Simulation summary

Formula	Case	Functional	Mean bond length from Bi to the ligand's carboxyl O [Å]	Mean bond length from Bi to water [Å]	Number of hydrogen bonds donated to the outer waters	Number of hydrogen bonds accepted from the outer waters
[Bi(C2O4)(H2O)6]+ (solvent: water)	square antiprismatic, singlet, ligand bound by 2 carboxyl O; ligand, in any protonation state: oxalate	B3LYP-D4/C-PCM with 12 explicit outer waters	2.353	2.602	12	6